With DFT-r2SCAN, we obtain for La3InSn6 (space group Cmmm) a L* (CIELAB colour) of 81, a CIE a* of 2, a colour coordinate b* of 1 and a C* value in CIELAB color space of 2.
Calculations on TiRuAs (space group Ima2) with DFT-r2SCAN yield a mean Bader charge on titanium atoms of 1.44 e, a mean Bader charge on ruthenium atoms of -0.55 e and a mean Bader charge on arsenic atoms of -0.90 e.
Calculations on HfZrTi2P2 (space group I4mm) with DFT-r2SCAN yield a DOS at E_F with SOC of 0.42 per eV per atom and an E_coh (SOC) of 5.85 eV/atom.
With DFT-r2SCAN, we obtain for Ba12SrAg5 (space group Immm) a minimum Ag–Ag interatomic distance of 2.88 Å, a shortest Ba–Ag distance of 3.38 Å and a shortest Ba–Sr distance of 4.27 Å.
With DFT-r2SCAN, we obtain for Ti2NbBi (space group P4/mmm) a K_0 of 126 GPa.
With DFT-r2SCAN, we obtain for V4Pd5 (space group I4/mmm) a mean Bader charge on vanadium atoms of 0.77 e and a mean Bader charge on palladium atoms of -0.62 e.
Calculations on Sc2RhPuO8 (space group Cmmm) with DFT-r2SCAN yield a formation energy of -2.65 eV/atom.
Calculations on La3PtAg (space group C2/m) with DFT-r2SCAN yield a mean Bader charge on lanthanum atoms of 1.01 e, a mean Bader charge on platinum atoms of -1.91 e and a mean Bader charge on silver atoms of -1.12 e.